Simulation summary

S$_{\mathrm{O}}$ in zinc oxide (charge +1, spin 1/2, about C1 symmetry, nucleus: Zn with 3 O at 1.95 to 1.96 Å and 1 S at 2.26 Å, 2.26 Å from the atom with the most spin) was studied in DD-PBE0 on HSE06 geometries (remark: this charge is never the stable one; not fully relaxed; probably depends on the cell's size; sensitive to the k-mesh; the isotropic part lacks core polarization), where its isotropic ⁶⁷Zn hyperfine coupling a equals -9.92 MHz and its axial ⁶⁷Zn hyperfine coupling b (A∥ = a + 2b) equals -1.14 MHz.